Simulation summary

## Ge-doped GaAs (F-43m, 3.4×10²⁰ cm⁻³, 1.56% of As sites substituted), neutral dopants arranged periodically, fixed undoped r2SCAN cell, without spin-orbit interaction
LAK on r²SCAN geometries results
remark: not checked against measurements
Fermi level position below the valence band maximum: 0.135 eV
EC − EF: 1.497 eV

## LuNi2B2C in I4/mmm, tetragonal, structure optimized with r2SCAN
r²SCAN + spin-orbit coupling results
ballistic conductance per unit area across the (001) plane: 0.687 ×10¹⁵ S/m²
ballistic conductance per unit area across the (100) plane: 0.727 ×10¹⁵ S/m²
ballistic conductance per unit area across the (110) plane: 0.793 ×10¹⁵ S/m²
ballistic conductance per unit area across the (101) plane: 0.737 ×10¹⁵ S/m²
ballistic conductance per unit area across the (111) plane: 0.786 ×10¹⁵ S/m²

## O* adlayer on NiSi(010) (Ni/Si termination, b < a < c), A = 1.16 nm²
rev-vdW-DF2 results
remark: not checked against measurements; the surface itself rearranges
mean formation energy per adsorbate at 6.9 per nm², against O2(g): -3.59 eV
mean formation energy per adsorbate at 10.4 per nm², against O2(g): -3.56 eV
mean formation energy per adsorbate at 11.3 per nm², against O2(g): -3.49 eV
mean formation energy per adsorbate at 12.1 per nm², against O2(g): -3.44 eV
mean formation energy per adsorbate at 13.9 per nm², against O2(g): -3.35 eV

## hydroxylated anatase TiO2(001), with 4.7 terminal OH per nm², reaction (O)2TiCl2* + H2O → (O)2TiCl(OH)* + HCl (co-reactant's ligand exchange; following O-H* + TiCl4 → O-TiCl3* + HCl and then O-H* + O-TiCl3* → (O)2TiCl2* + HCl; the grafted Ti is bonded to two O of the surface), 1.28 nm² cell
rev-vdW-DF2//r²SCAN+rVV10 results
remark: not checked against measurements
reactant adsorption energy (negative if bound): -0.65 eV
overall reaction energy, from separated reactants to separated products: 0.19 eV
energy of reaction from isolated reactants to adsorbed products, before any product desorbs: -0.20 eV
product desorption energy: 0.39 eV